DFT results

crystal & space group & functional & cell volume per atom [A^3/atom] \\
\hline
Ru$_{3}$Co$_{2}$Rh$_{3}$ & Pmm2, no. 25 & PBEsol & 12.7 \\
V$_{6}$GeAs & Pm$\bar{3}$, no. 200 & PET-OMat-S (machine-learned potential) & 13.4 \\